DFT results

Calculations on Co₆FeMn (space group #139) with DFT-HSE06 yield a density of states within about 0.4 eV of the Fermi energy of 0.389 states/eV per atom, a spin polarization near the Fermi level of -47.57 % and a maximum atom-resolved spin moment of 3.724 μB.

Calculations on CoLaC₂ (space group #76) (using the LaRuC₂ cell parameters) with DFT-r2SCAN (remark: doubtful: the gap is so narrow that the bands may be crossed or inverted) yield a calculated minimum direct band gap of 0.172 eV.

Calculations on Zn3S2Se (space group P63mc) (at 4 GPa) with DFT-PBEsol yield a lattice parameter a of 3.783 angstrom, a unit-cell edge length c of 18.69 angstrom, a mass density of 4.862 g/cm^3, a nearest-neighbor distance averaged over all atoms of 2.302 angstrom, a shortest S–neighbor distance in the first coordination shell of 2.279 angstrom and a distance from sulfur to the furthest atom in its first coordination sphere of 2.304 angstrom.

With DFT-PBEsol, we obtain for Bi₂ThLi₂ (space group #164) a θ_D from elastic constants of 181.1 K.

Calculations on ordered Ga₀.₂In₀.₈As₀.₂Sb₀.₈ (space group #8) with MACE-MPA-0 (machine-learned potential) yield a lowest zone-centre optic mode frequency (negative when imaginary) of 42.66 cm-1.

With DFT-r2SCAN, we obtain for Zn₅Er (space group #191) a formation energy from the elements of -0.37 eV atom⁻¹.

Calculations on GaIn₂P₂As (space group #71) (P = 5 GPa) with DFT-r2SCAN yield an atomic volume of 19.1 A^3/atom.

With DFT (LDA), we obtain for ZnPt₆Nb (space group #123) (remark: doubtful: it includes the strain energy of another functional's geometry) a formation energy from the elements of -0.57 eV atom⁻¹.

Calculations on Ag8Zr (space group I4/mmm) with GFN1-xTB (tight binding) yield a polycrystalline shear modulus in the Voigt-Reuss-Hill approximation of 21.98 GPa, a VRH-averaged elastic modulus E of 61.49 GPa, an elastic modulus C11 of 132.3 GPa, an elastic modulus C12 of 77.17 GPa, an elastic modulus C13 of 92.97 GPa and an elastic modulus C33 of 122.4 GPa.

Calculations on Cu₃YB₂ (space group #191) with SevenNet-0 (machine-learned potential) yield an elastic modulus C44 of 78.15 GPa, a Poisson's ratio (Voigt–Reuss–Hill average) of 0.336, a polycrystalline longitudinal sound velocity of 6.451 km s⁻¹, a transverse elastic wave velocity in the polycrystal of 3.205 km s⁻¹ and a θ_D from elastic constants of 463.3 K.

Calculations on Sn₃Ti₂S₂Se₈ (space group #156) with r²SCAN+D3(BJ) (remark: doubtful: the gap is so narrow that the bands may be inverted) yield a harmonic mean of the directional hole effective masses of 0.173 m0.

Calculations on Ag2InGaO4 (space group P-3m1) with DFT (LDA) yield a calculated band gap of 0.35 eV.

With DFT-PBEsol, we obtain for SnFeAgSe₄ (space group #74) (ε_biax = +1% in the (001) plane) a calculated band gap of 0.00 eV.

With DFT-PBEsol, we obtain for Ti₅Se₄ (space group #87) (P = 2.5 GPa) a density of states within about 0.2 eV of the Fermi energy of 0.692 states/eV per atom.

With GW (G0W0 from PBEsol), we obtain for Cu₃ClI₂ (space group #44) a calculated band gap of 1.89 eV.

With DFT (LDA), we obtain for ordered SnS₁.₂Te₀.₈ (space group #156) a density of states within about 0.4 eV of the Fermi energy of 0.326 states/eV per atom.